U2SiGeO8 in I-4
functional: HSE
remark: doubtful: it includes the strain energy of another functional's geometry
ΔE_mix vs. I41/a UGeO₄ and I41/a USiO₄: -25.30 meV atom⁻¹